DFT results

## loss of Cl⁻ from GeCl2(PH3) on gas-phase electron attachment to leave neutral GeCl(PH3)
CCSD(T)//ωB97X-D3(BJ) results
remark: not checked against measurements
thermodynamic threshold (T = 0 K): 0.36 eV

## Si, substitutional Ga neighboring a Fe interstitial defect, charge 0, spin 3/2, about C3v symmetry, nucleus: Si with 1 Ga at 2.33 Å and 3 Si at 2.34 Å, 4.82 Å from the atom with the most spin
PBEsol on HSE06 geometries results
remark: the isotropic part lacks core polarization
isotropic ²⁹Si hyperfine parameter A_iso: -3.92 MHz
axial spin-dipolar term b of the ²⁹Si A-tensor (A∥ = a_iso + 2b): -1.70 MHz

## β-Si3N4 (No. 176), Sb at the Si position, charge state +1
r2SCAN meta-GGA results
Sb off-centering distance d_off: 0.09 Å

## gas-phase reaction WCl5(NH2) → WCl4(NH2) + Cl
PBE0-D3(BJ) results
W-Cl internuclear distance to the outgoing ligand in the undissociated reactant: 2.311 Å
summed Wiberg-Mayer bond order to the departing ligand: 0.89
k_rel (relaxed force constant) of the bond undergoing dissociation: 212 N/m
net Bader charge on the leaving group in the reactant: -0.49 e
vertical electronic dissociation energy (unrelaxed fragments): 290 kJ mol⁻¹

## substrate-free Hf0.5Zr0.5O2 film with a thickness of 4 cation layers, cut parallel to the (111) plane of the polar Pca21 crystal, polar axis along c, alternating Hf and Zr planes, 1 OH⁻ adsorbed on the positive surface and 1 H⁺ on the negative surface per 45 Å² cell
one-shot HSE06 on r²SCAN+rVV10 orbitals and geometries results
remark: not checked against measurements; sensitive to the arrangement of H; the k-mesh can miss a band edge
electron affinity χ of the positively poled surface, referenced to the bulk conduction band minimum: 1.94 eV
Eea relative to the bulk conduction-band edge (negatively polarised face): 1.47 eV

## corundum (Al2O3), H interstitial defect neighboring a native O interstitial, charge -1, atom: Al with 7 O at 1.87 to 2.26 Å, 1.9 Å from the defect
HSE06 ΔSCF on r²SCAN geometries results
remark: such values missed their lab check, which had only other elements
change in aluminum 2p binding energy from its perfect-crystal value: -0.28 eV

## [YCl2(OH)(H2O)4] species in an aqueous medium, pentagonal-bipyramidal geometry, singlet state
ωB97M-V/SMD//B3LYP-D4 with no outer waters results
Y IAO atomic charge: 1.17 e
mean IAO charge of the coordinated chlorine atoms: -0.63 e
⟨q_IAO⟩ of the H₂O ligands: 0.15 e
hydroxide ligand IAO charge: -0.50 e
intrinsic atomic orbital (IAO) charge of the most positive hydrogen: 0.432 e

## low-density a-InGaZnO4 model with ρ = 4.75 g·cm⁻³, Ga atom (bonded to 4 O; 3.16 Å from the defect) at interstitial H (charge +1; as a hydroxyl; nearest metals Zn at 2.4 Å, In at 2.5 Å, Zn at 2.8 Å, Zn at 2.9 Å and Ga at 3.2 Å)
LAK on r²SCAN geometries results
remark: such values missed their lab check; a learned potential made the glass; includes a lasting rearrangement of the glass
⁷¹Ga quadrupolar coupling constant C_Q: 21.2 MHz

## gas-phase electron-impact dissociative ionization e + NCl3 → NCl2⁺ + Cl + 2e
CCSD(T)//ωB97X-D3(BJ) results
remark: not checked against measurements
thermodynamic threshold (T = 0 K): 11.45 eV

## a-In–Ga–Zn–O with cation ratio In:Ga:Zn = 3:1:1, In atom (bonded to 5 O; 3.70 Å from the defect) at an O vacancy (charge 0; the missing O was bonded to 2 In, 1 Ga and 1 Zn; nearest metals In at 1.4 Å, Ga at 1.7 Å, Zn at 2.5 Å, In at 2.5 Å and In at 3.7 Å)
r2SCAN meta-GGA results
remark: not checked against measurements; a learned potential made the glass; with the core hole its sign may differ
initial-state In 1s core-level binding energy shift relative to the In average in the defect-free film: 0.18 eV
change in the atom's initial-state In 1s binding energy on introducing the defect: -0.01 eV

## 4H-SiC (P63mc), Cl on C's site, 4H polytype, charge -1, on the C site with 4 Si at 1.88 to 1.90 Å, atom: Cl with 4 Si at 2.19 to 2.65 Å, part of the defect
r2SCAN meta-GGA results
ground-state partial charge on chlorine from Bader analysis: -0.88 e

## gas-phase reaction InH2(iPr) → InH + C3H8
CCSD(T)//ωB97M-V results
remark: not checked against measurements; a structure keeps a stray imaginary mode; a lower saddle may have been missed
one-step activation enthalpy at 298 K: 212.3 kJ mol⁻¹

## Cu (Fm-3m), solute Mo on the (100) surface, unreconstructed, with the step along [011], on the vicinal (9 -1 1) surface with terraces 11.4 Å wide, one Mo per 7.6 Å of step, with Mo in place of a step-edge Cu atom
r²SCAN+rVV10 on rescaled PBEsol geometries results
remark: relaxed with another moment than this method's
magnetic moment on the Mo atom: 2.8 Bohr magnetons

## elementary step *Al(CH3)3Cl + *MoOCl3 → *Al(CH3)2Cl + *MoO(CH3)Cl3 on the Mo(321) surface
harmonic transition-state theory on optB88-vdW//rev-vdW-DF2 results
remark: the same calculation in rev-vdW-DF2 missed its lab check on barriers; only an estimate, as no saddle converged; further bonds break past the saddle
log10 of the forward reaction rate per site in s⁻¹ at unit coverages and 200 °C: 5.7
log10 of the forward reaction rate per site in s⁻¹ at unit coverages and 300 °C: 7.0
log10 of the forward reaction rate per site in s⁻¹ at unit coverages and 400 °C: 8.0
log10 of the reverse reaction rate per site in s⁻¹ at unit coverages and 300 °C: 4.7

## a Si dangling bond (backed by three O) near the interface of nitrided SiO2 on Si(110), 6.1 Å into the amorphous SiO2 from interface 1
HSE06 hybrid DFT results
remark: one site in one model; one charge is only metastable; a lower electronic state wasn't relaxed; a little of the charge lies in the stack's own bands; has a partly filled orbital; this method missed its lab check
energy of the 0/-1 charge transition level above the valence-band maximum of silicon: 2.06 eV
(0/-1) charge transition level below the CBM of Si: -0.94 eV
trap energy ET − EV for the 0/-1 transition, with respect to the a-SiO2 valence band: 5.63 eV
(0/-1) charge transition level below the CBM of amorphous SiO2: 1.84 eV

## sinoite (Si2N2O), O antisite on the N site, charge -2, spin 1/2, about C1 symmetry, nucleus: O with 2 Si at 1.60 to 1.66 Å, 1.66 Å from the atom with the most spin
HSE06 hybrid DFT results
remark: this charge is never the stable one
isotropic hyperfine interaction with the oxygen-17 nucleus: -28.6 MHz
¹⁷O axial hyperfine parameter b with A∥ = a + 2b: -4.13 MHz
nuclear quadrupole coupling constant of ¹⁷O: -4.95 MHz
EFG asymmetry (Vxx − Vyy)/Vzz: 0.15
∫(ρ↑ − ρ↓) dV over the atom's Voronoi cell: 0.033 electrons
Ns↑ − Ns↓ in the atom's PAW sphere: 0.003 electrons

## reactant complex of the gas-phase ligand exchange ScCp3 + Al(CH3)3 → Sc(CH3)Cp2 + Al(CH3)2Cp, singlet state
ωB97M-V//ωB97X-D3(BJ) results
remark: not checked against measurements
H(298 K) − ΣH(free reactants, 298 K): -41.6 kJ mol⁻¹

## 75% Zr-substituted polar orthorhombic HfO2 (Pca21) with layer-by-layer dopant filling of adjacent cation planes normal to b, uniform P → −P switching, polar ↔ spacer layer conversion, unstressed Zr24Hf8O64 cell
HSE06 on r²SCAN+rVV10 geometries results
remark: another path to the same state is lower
computed band gap (at the transition state): 6.3 eV

## clean TiN(100) versus amorphous SiO2 with a surface OH density of 4.1 per nm², initial uptake of tricarbonyl(1,3-cyclohexadiene)ruthenium after the inhibitor acetic acid (100 Pa; a layer with a one-molecule gap in each cell wherever it stays), precursor pressure of 10 Pa
transition-state theory on rev-vdW-DF2//r²SCAN+rVV10 (no better than guessing on published processes) results
remark: this method missed its lab check on sticking probabilities; first steps on ideal surfaces, not a film's selectivity; one patch of a glass that a learned potential made; the limits are for a further step that takes 1 s or no time; the slab has a lower form; this approach missed its lab check on selectivity; uptake on TiN(100) is rough
lower bound on log10 of the TiN(100):SiO2 uptake-rate ratio at 150 °C: -1.5
upper-bound log10 uptake-rate ratio TiN(100)/SiO2 at 150 °C: 4.0

## WO3 etching by aqueous HF2⁻ plus NH4⁺ (cluster WO2(OH)-OWO2OH, W-O bond broken), with 3 extra waters treated explicitly, 1 mol L⁻¹ preassembled etchant, metal first coordinates the incoming group
PBE0-D3(BJ)/SMD//B3LYP-D4 results
remark: this method missed its lab check; includes the metal's uptake of water; the metal may hold too few waters; forms with a further bridge, which can be much lower, were left out
free energy of the pre-reaction complex with respect to the isolated reactants at 25 °C: -35.9 kJ mol⁻¹
G_rel of the 1st TS (forming W–F bond, 25 °C, zero at separated reactants): -7.2 kJ mol⁻¹
Gibbs free energy of the first intermediate (bond intact, new non-water ligand on the metal) relative to the separated reactants at 25 °C: -43.2 kJ mol⁻¹
Gibbs free energy of TS2 (W–F bond formation with H transfer) relative to the separated reactants at 25 °C: -33.0 kJ mol⁻¹
G(INT2) − G(separated reactants) at 25 °C (bond intact, new non-aqua ligand on the metal): -75.2 kJ mol⁻¹
Gibbs free energy of TS3 (W-O bond cleavage) relative to the separated reactants at 25 °C: -28.0 kJ mol⁻¹

## hydroxylated monoclinic HfO2(-111), with 2.3 terminal OH and 2.3 bridging OH per nm², reaction O-HfBr3* + H2O → O-HfBr2(OH)* + HBr (co-reactant's ligand exchange; following O-H* + HfBr4 → O-HfBr3* + HBr; the grafted Hf is bonded to two O and one OH of the surface), 1.31 nm² cell
r²SCAN+rVV10 results
remark: not checked against measurements
adsorption energy before reaction (negative if bound): -1.75 eV

## dissociative electron attachment to gas-phase MoO2Cl2 yielding MoO2Cl⁻ + Cl
B2GP-PLYP-D3(BJ)//ωB97X-D3(BJ) results
remark: not checked against measurements; a ground state's spin is unsure
thermodynamic threshold (T = 0 K): 2.08 eV

## dissociative electron ionisation of an isolated MoF5(OH) molecule giving neutral MoF4(OH), F⁺ and 2 outgoing electrons
B2GP-PLYP-D3(BJ)//ωB97X-D3(BJ) results
remark: not checked against measurements
thermodynamic threshold (T = 0 K): 20.92 eV

## reaction AlH3(N(CH3)3)* → AlH2(N(CH3)3)* + H* on Al-terminated θ-CuAl2(001) precovered with 8.2 Cl per nm², in-plane cell area 1.46 nm²
RPBE//rev-vdW-DF2 results
remark: the saddle has no imaginary mode on a rigid slab; the surface itself rearranges; the layer rearranges into a higher form than its reference, and a lower one may exist; it binds differently on the clean surface
ΔΔE_TS (covered − clean, each vs. gas phase): 0.25 eV